First-principles data

crystal & symmetry & theory & result \\
\hline
trithiazyl trifluoride & #148 & r2SCAN+rVV10 & avg. Bader charge (N) -1.61 e; avg. Bader charge (S) 2.27 e; avg. Bader charge (F) -0.66 e \\
Ti6Ni5Ir & C2/m & r2SCAN & avg. Bader charge (Ti) 1.33 e; avg. Bader charge (Ni) -1.18 e; avg. Bader charge (Ir) -2.05 e \\
InLa$_{2}$Sb$_{4}$ & #115 & r2SCAN+rVV10 & avg. Bader charge (La) 1.50 e; avg. Bader charge (In) 0.31 e; avg. Bader charge (Sb) -0.83 e \\
vanadium pentoxide & #55 & r2SCAN & avg. Bader charge (V) 2.32 e; avg. Bader charge (O) -0.93 e \\
NbZnF$_{6}$ & #149 & r2SCAN & avg. Bader charge (Zn) 1.56 e; avg. Bader charge (Nb) 2.75 e; avg. Bader charge (F) -0.72 e \\
ZrY$_{3}$K$_{3}$Te$_{8}$ & #166 & r2SCAN+rVV10 & avg. Bader charge (K) 0.80 e; avg. Bader charge (Y) 1.87 e; avg. Bader charge (Zr) 1.88 e; avg. Bader charge (Te) -1.24 e \\
GeAsTe & Pnna & r2SCAN+rVV10 & avg. Bader charge (Ge) 0.42 e; avg. Bader charge (As) -0.17 e; avg. Bader charge (Te) -0.25 e \\
BaFe$_{3}$C$_{4}$O$_{12}$ & #146 & r2SCAN+U & avg. Bader charge (Ba) 1.66 e; avg. Bader charge (Fe) 1.57 e; avg. Bader charge (C) 2.36 e; avg. Bader charge (O) -1.32 e \\
Sn$_{3}$Pd$_{2}$Ti$_{3}$ & #189 & r2SCAN & avg. Bader charge (Ti) 1.26 e; avg. Bader charge (Pd) -1.18 e; avg. Bader charge (Sn) -0.47 e \\
BaSrBiAt & R3m & r2SCAN+rVV10 & avg. Bader charge (Ba) 1.31 e; avg. Bader charge (Sr) 1.43 e; avg. Bader charge (Bi) -1.89 e; avg. Bader charge (At) -0.85 e \\
InNi$_{2}$Er$_{2}$ & #65 & r2SCAN & avg. Bader charge (Er) 1.47 e; avg. Bader charge (Ni) -1.05 e; avg. Bader charge (In) -0.85 e \\
Ca4BiNSe & Cmcm & r2SCAN+rVV10 & avg. Bader charge (Ca) 1.41 e; avg. Bader charge (Bi) -2.02 e; avg. Bader charge (N) -2.03 e; avg. Bader charge (Se) -1.59 e \\
Sc$_{6}$GeAs$_{5}$ & #12 & r2SCAN & avg. Bader charge (Sc) 1.65 e; avg. Bader charge (Ge) -1.64 e; avg. Bader charge (As) -1.65 e \\
La2Rh2Al & Immm & r2SCAN & avg. Bader charge (La) 1.32 e; avg. Bader charge (Rh) -1.79 e; avg. Bader charge (Al) 0.95 e \\
AlHgLi$_{2}$F$_{8}$ & #65 & r2SCAN & avg. Bader charge (Li) 0.93 e; avg. Bader charge (Hg) 1.62 e; avg. Bader charge (Al) 2.64 e; avg. Bader charge (F) -0.76 e \\
NaSmTiO4 & P4/nmm & r2SCAN & avg. Bader charge (Na) 0.89 e; avg. Bader charge (Sm) 2.18 e; avg. Bader charge (Ti) 2.28 e; avg. Bader charge (O) -1.34 e \\